RPBE on r2SCAN geometries run on Zr [#194], substitutional Li impurity (remark: not checked against measurements) finished: solution energy of Li relative to bulk Li = 0.64 eV
r2SCAN+rVV10 run on vitreous Ga2O3, one N2 molecule, lowest-energy solute site in one amorphous cell, centred 2.12 Å from the nearest atom of the solute-free host, minimum solute–host separation r(N–O) = 2.47 Å (remark: not checked against measurements; a learned potential made the glass) finished: energy of solution from the gas phase (negative if energetically favourable) = 0.89 eV, vibrational zero-point contribution to the solution energy E_sol = 0.07 eV